Calculated properties

CCSD(T)//PBE0-D3(BJ) run on gas-phase reaction Zr(vinyl)(NMe2)3 → Zr(NMe2)3 + vinyl (remark: not checked against measurements) finished: BDE_298 = 346.9 kJ/mol
PBE0-D3(BJ) run on gas-phase reaction SnH3F → SnH3 + F finished: BDE_298 = 476.5 kJ/mol, reaction entropy change at 298 K, 1 bar = 134 J/(mol K)
ωB97M-V//PBE0-D3(BJ) run on gas-phase reaction Sn(SiH3)Cl3 → SnCl3 + SiH3 finished: BDE_298 = 270.5 kJ/mol, ΔG (298 K, 1 bar) = 222 kJ/mol, ΔG (500 K, 1 bar) = 188 kJ/mol, ΔG (700 K, 1 bar) = 154 kJ/mol
ωB97M-V//PBE0-D3(BJ) run on the gas-phase reaction GeCpMe3 → GeCpMe2 + Me finished: BDE_298 = 333.8 kJ/mol, ΔG (298 K, 1 bar) = 284 kJ/mol, ΔG (500 K, 1 bar) = 249 kJ/mol, ΔG (700 K, 1 bar) = 215 kJ/mol
ωB97M(2)//PBE0-D3(BJ) run on gas-phase reaction SnH2(C2H4) → SnH2 + C2H4 (remark: not checked against measurements) finished: BDE_298 = 54.0 kJ/mol
ωB97M-V//PBE0-D3(BJ) run on the gas-phase reaction GaMe2(O2CH) → GaMe2 + O2CH (remark: not checked against measurements) finished: BDE_298 = 495.6 kJ/mol, ΔG (298 K, 1 bar) = 440 kJ/mol, ΔG (500 K, 1 bar) = 401 kJ/mol, ΔG (700 K, 1 bar) = 363 kJ/mol
PBE0-D3(BJ) run on gas-phase reaction AlMe3(NCMe) → AlMe3 + MeCN, NCMe: acetonitrile (remark: this method missed its lab check) finished: BDE_298 = 72.0 kJ/mol, reaction entropy change at 298 K, 1 bar = 148 J/(mol K)
ωB97M(2)//PBE0-D3(BJ) run on the gas-phase reaction Ti(NMe2)3(acac) → Ti(NMe2)3 + acac, acac: acetylacetonato (remark: not checked against measurements) finished: BDE_298 = 446.2 kJ/mol
ωB97M-V//PBE0-D3(BJ) in PySCF run on gas-phase reaction InCl2(NHiPr) → InCl2 + NHiPr (remark: not checked against measurements) finished: BDE_298 = 263.7 kJ/mol
PBE0-D3(BJ) run on the gas-phase reaction MoO(NMe2)4 → MoO(NMe2)3 + NMe2 (remark: not checked against measurements) finished: BDE_298 = 131.3 kJ/mol, reaction entropy change at 298 K, 1 bar = 201 J/(mol K)
CCSD(T)//PBE0-D3(BJ) run on gas-phase reaction BiCl2(NHtBu) → BiCl2 + NHtBu (remark: not checked against measurements) finished: BDE_298 = 224.0 kJ/mol
ωB97M(2)//PBE0-D3(BJ) run on the gas-phase reaction V(NtBu)(NEtMe)3 → V(NtBu)(NEtMe)2 + NEtMe (remark: not checked against measurements; far from the other functionals) finished: BDE_298 = 325.4 kJ/mol
PBE0-D3(BJ) run on gas-phase reaction Se(NHMe)2 → Se(NHMe) + NHMe (remark: not checked against measurements) finished: BDE_298 = 200.6 kJ/mol, reaction entropy change at 298 K, 1 bar = 188 J/(mol K)
ωB97M(2)//PBE0-D3(BJ) run on gas-phase reaction PH2Cl → PH2 + Cl finished: BDE_298 = 326.3 kJ/mol
CCSD(T)//PBE0-D3(BJ) run on the gas-phase reaction BMe2(NEtMe) → BMe2 + NEtMe (remark: not checked against measurements) finished: BDE_298 = 518.5 kJ/mol
ωB97M-V//PBE0-D3(BJ) run on gas-phase reaction GeMe3Et → GeMe2Et + Me finished: BDE_298 = 337.2 kJ/mol, ΔG (298 K, 1 bar) = 287 kJ/mol, ΔG (500 K, 1 bar) = 253 kJ/mol, ΔG (700 K, 1 bar) = 219 kJ/mol
CCSD(T)//PBE0-D3(BJ) run on gas-phase reaction InF2 → InF + F (remark: not checked against measurements) finished: BDE_298 = 235.3 kJ/mol
r2SCAN-D4//PBE0-D3(BJ) run on gas-phase reaction TaF4(OiPr) → TaF3(OiPr) + F finished: BDE_298 = 588.7 kJ/mol
ωB97M(2)//PBE0-D3(BJ) run on gas-phase reaction ReO3Et → ReO3 + Et finished: BDE_298 = 331.4 kJ/mol
ωB97M(2)//PBE0-D3(BJ) run on gas-phase reaction Ir(thd)(cod) → Ir(cod) + thd, cod: 1,5-cyclooctadiene, thd: 2,2,6,6-tetramethyl-3,5-heptanedionato (remark: not checked against measurements) finished: BDE_298 = 529.1 kJ/mol
ωB97M-V//PBE0-D3(BJ) run on gas-phase reaction BCl2(NHEt) → BCl2 + NHEt (remark: not checked against measurements) finished: BDE_298 = 553.1 kJ/mol, ΔG (298 K, 1 bar) = 499 kJ/mol, ΔG (500 K, 1 bar) = 462 kJ/mol, ΔG (700 K, 1 bar) = 424 kJ/mol
ωB97M-V//PBE0-D3(BJ) run on gas-phase reaction AlMe2(OiPr) → AlMe(OiPr) + Me (remark: not checked against measurements) finished: BDE_298 = 356.8 kJ/mol, ΔG (298 K, 1 bar) = 312 kJ/mol, ΔG (500 K, 1 bar) = 280 kJ/mol, ΔG (700 K, 1 bar) = 248 kJ/mol
ωB97M-V//PBE0-D3(BJ) run on gas-phase reaction BiH2(SiH3) → BiH2 + SiH3 (remark: not checked against measurements) finished: BDE_298 = 218.0 kJ/mol, ΔG (298 K, 1 bar) = 175 kJ/mol, ΔG (500 K, 1 bar) = 146 kJ/mol, ΔG (700 K, 1 bar) = 118 kJ/mol
ωB97M-V//PBE0-D3(BJ) run on gas-phase reaction Co(Me-amd)2 → Co(Me-amd) + Me-amd, Me-amd: N,N'-dimethylacetamidinato (remark: not checked against measurements; a ground state's spin is unsure) finished: BDE_298 = 395.8 kJ/mol, ΔG (298 K, 1 bar) = 342 kJ/mol, ΔG (500 K, 1 bar) = 303 kJ/mol, ΔG (700 K, 1 bar) = 264 kJ/mol
ωB97M-V//PBE0-D3(BJ) run on gas-phase reaction CdH → Cd + H finished: BDE_298 = 84.9 kJ/mol, ΔG (298 K, 1 bar) = 64 kJ/mol, ΔG (500 K, 1 bar) = 49 kJ/mol, ΔG (700 K, 1 bar) = 34 kJ/mol
ωB97M(2)//PBE0-D3(BJ) run on gas-phase reaction Cr(hfac)3 → Cr(hfac)2 + hfac, hfac: hexafluoroacetylacetonato (remark: not checked against measurements) finished: BDE_298 = 347.9 kJ/mol
r2SCAN-D4//PBE0-D3(BJ) run on the gas-phase reaction SiF3(NMe2) → SiF2(NMe2) + F finished: BDE_298 = 658.3 kJ/mol
PBE0-D3(BJ) run on gas-phase reaction WCl3(NMe2)3 → WCl2(NMe2)3 + Cl (remark: the functionals disagree widely) finished: BDE_298 = 270.7 kJ/mol, reaction entropy change at 298 K, 1 bar = 141 J/(mol K)
ωB97M-V//PBE0-D3(BJ) run on gas-phase reaction CoCl2(thf) → CoCl2 + THF, thf: tetrahydrofuran (remark: this method missed its lab check) finished: BDE_298 = 90.0 kJ/mol, ΔG (298 K, 1 bar) = 49 kJ/mol, ΔG (500 K, 1 bar) = 19 kJ/mol, ΔG (700 K, 1 bar) = -11 kJ/mol
ωB97M-V//PBE0-D3(BJ) run on gas-phase reaction Al(NH2)3 → Al(NH2)2 + NH2 (remark: not checked against measurements; a structure keeps a stray imaginary mode) finished: BDE_298 = 459.1 kJ/mol, ΔG (298 K, 1 bar) = 410 kJ/mol, ΔG (500 K, 1 bar) = 377 kJ/mol, ΔG (700 K, 1 bar) = 345 kJ/mol
ωB97M(2)//PBE0-D3(BJ) run on gas-phase reaction SbMe2(NCO) → SbMe2 + NCO (remark: not checked against measurements) finished: BDE_298 = 349.7 kJ/mol
ωB97M(2)//PBE0-D3(BJ) run on gas-phase reaction Co(iPr-amd)3 → Co(iPr-amd)2 + iPr-amd, iPr-amd: N,N'-diisopropylacetamidinato (remark: not checked against measurements; the functionals disagree widely; far from the other functionals) finished: BDE_298 = 240.5 kJ/mol